We ran HSE on Pb_Si in Sc5Si3 (P63/mcm) (1 of 12 replaced) and found that its DOS within ~0.4 eV of E_F is 0.444 states/eV per atom. We ran GGA-PBEsol on Va_Sn⁰ (site 2 of 3) in Sr2MgGa3Sn4 (C222) (cell size N_atoms = 30) and found that its DOS within ~0.4 eV of E_F is 0.414 states/eV per atom. When Mg2NiCu3 (R-3m) is calculated with vdW-DF-cx, the DOS within ~0.4 eV of E_F is 0.397 states/eV per atom. We ran MS1 on Va_Se⁰ (3-fold site) in Sb10Se3 (R-3m) (cell size N_atoms = 52) and found that its DOS within ~0.4 eV of E_F is 0.236 states/eV per atom. When Va_Ti⁰ (next to 6 Rh and 8 Ti) in Ti2Rh (Cmcm) (cell size N_atoms = 36) is calculated with BEEF-vdW, the DOS within ~0.4 eV of E_F is 0.965 states/eV per atom. We ran r²SCAN on Re_Ru in rutile RuO2 (1 of 8 replaced) (remark: doubtful: the cells may be in different spin or electronic states, so their differences needn't come from the stated change) and found that its DOS within ~0.4 eV of E_F is 0.426 states/eV per atom, its total spin magnetic moment of the cell is 0.021 μB and its maximum local spin moment is 0.811 μB. When CrIr2Rh (I4/mmm) is calculated with GGA-PBEsol, the DOS within ~0.4 eV of E_F is 1.026 states/eV per atom, the spin polarization near the Fermi level is 13.82 % and the maximum local spin moment is 1.164 μB. We ran r²SCAN on TaVPt14 (P4/mmm) and found that its DOS within ~0.4 eV of E_F is 0.916 states/eV per atom. We ran r²SCAN on La2Cu3Ga (Fmmm) and found that its DOS within ~0.4 eV of E_F is 0.789 states/eV per atom. When Zn_Au⁰ (14-fold site) in SrAu10Zn2 (P-1) (cell size N_atoms = 26) is calculated with HSE, the DOS within ~0.4 eV of E_F is 0.244 states/eV per atom. We ran HISS on Si_Ga in CoGaSn (F-43m) (1 of 8 replaced) and found that its DOS within ~0.4 eV of E_F is 0.423 states/eV per atom. We ran TM on Cu5Zn4Sn (P4/mmm) and found that its DOS within ~0.4 eV of E_F is 0.255 states/eV per atom. We ran r²SCAN on Mg_Ca⁰ in Ca2MgGa3Al4 (P-4m2) (cell size N_atoms = 30) and found that its DOS within ~0.4 eV of E_F is 0.259 states/eV per atom. We ran v2-sregTM on Va_Pd⁰ (site 2 of 5) in CrPd14Ga (P4/mmm) (cell size N_atoms = 32) and found that its DOS within ~0.4 eV of E_F is 1.255 states/eV per atom, its spin polarization near the Fermi level is 15.00 % and its maximum local spin moment is 3.139 μB. We ran HISS on Mg2Ag2BiSb (Imma) and found that its DOS within ~0.4 eV of E_F is 0.118 states/eV per atom. We ran r²SCAN+D3(BJ)-ATM on Mg_Pt⁰ in Mg2Pt6B (Fm-3m) (cell size N_atoms = 36) and found that its DOS within ~0.4 eV of E_F is 0.307 states/eV per atom. We ran HSEsol on UVC2 (Pnma) and found that its DOS within ~0.4 eV of E_F is 0.535 states/eV per atom. We ran r²SCAN+rVV10 on Fe_V (site 1 of 2) in V5RuGa2 (P-4m2) (1 of 20 replaced) and found that its DOS within ~0.4 eV of E_F is 0.829 states/eV per atom. We ran LDA on Zr_Hf in Hf2Pt9Sb (P4/mmm) (1 of 4 replaced) and found that its DOS within ~0.4 eV of E_F is 0.409 states/eV per atom. We ran r²SCAN+rVV10 on Ta2RuSi2 (C2/m) and found that its DOS within ~0.4 eV of E_F is 0.428 states/eV per atom. When LaPt3Sb (I4mm) is calculated with optPBE-vdW, the DOS within ~0.4 eV of E_F is 0.521 states/eV per atom. We ran r²SCAN+rVV10 on a neutral Zn vacancy (next to 6 Ga and 4 Zn) in LaZn5Ga7 (C2) (26-atom cell) and found that its DOS within ~0.4 eV of E_F is 0.329 states/eV per atom. We ran r²SCAN on Ta_Mo⁰ in Ta3Mo (I4/mmm) (cell size N_atoms = 32) and found that its DOS within ~0.4 eV of E_F is 1.062 states/eV per atom. We ran r²SCAN on Ga_Si (10-fold site) in Y5Si3 (Fmmm) (1 of 12 replaced) and found that its DOS within ~0.4 eV of E_F is 0.973 states/eV per atom.